At the DFT (PBEsol) level, ordered Ba0.875Sr0.125Si2 in Pm, No. 6 (remark: doubtful) shows a direction-averaged optical dielectric constant of 14.34 and an orientationally averaged refractive index in the long-wavelength limit of 3.787.